First-principles data

formula, space group, system, functional, remark, result
HfZrSi2O8, "I-4m2, tetragonal", under uniaxial strain of -2.4% in the [100] direction, GLLB-SC, doubtful, orientationally averaged effective hole mass (harmonic average) 2.334 m₀
HfTaC2, R-3m, +2.4% uniaxial strain along [1-100], PBEsol, -, "near-Fermi-level density of states (DOS, window half-width ≈ 0.2 eV) 0.281 states/eV per atom; mean carrier speed at the Fermi energy 7.265 10⁵ m/s"